When Sn₉Ga₂Dy₅ in #71 is calculated with r²SCAN, the plasma energy in r2SCAN is 4.18 eV, the resistivity at 300 K of a square wire 8 nm wide in r2SCAN is 41.0 μΩ cm, the phonon-limited resistivity at 77 K by Ziman's formula in r2SCAN is 7.61 μΩ cm, the Drude lifetime of the electrons at 300 K in r2SCAN is 7.7 fs, the rise of the phonon-limited resistivity with temperature at 300 K in r2SCAN is 0.344 % per K and the ratio of the highest to the lowest resistivity by direction in r2SCAN is 2.50.
When AuLiSb in #216 is calculated with r²SCAN, the plasma energy in r2SCAN is 6.16 eV, the resistivity at 300 K of a square wire 8 nm wide in r2SCAN is 57.9 μΩ cm, the phonon-limited resistivity at 77 K by Ziman's formula in r2SCAN is 10.41 μΩ cm, the Drude lifetime of the electrons at 300 K in r2SCAN is 2.9 fs, the rise of the phonon-limited resistivity with temperature at 300 K in r2SCAN is 0.340 % per K and the ratio of the highest to the lowest resistivity by direction in r2SCAN is 1.00.
When Th2CH2 in P-3m1 (spin-orbit: if heavy) is calculated with the bands' velocities (r2SCAN, with PBEsol's spin-orbit correction), the plasma energy in r2SCAN is 3.57 eV.
When Bi₂NbHf in #11 is calculated with r²SCAN, the plasma energy in r2SCAN is 3.05 eV, the resistivity at 300 K of a square wire 8 nm wide in r2SCAN is 24.2 μΩ cm, the phonon-limited resistivity at 77 K by Ziman's formula in r2SCAN is 4.68 μΩ cm, the Drude lifetime of the electrons at 300 K in r2SCAN is 22.5 fs, the rise of the phonon-limited resistivity with temperature at 300 K in r2SCAN is 0.348 % per K and the ratio of the highest to the lowest resistivity by direction is 24.75.